monoclinic Zn2Al (space group #15) by DFT-r2SCAN → mean distance between the zinc site and the 12 closest atoms 2.841 Å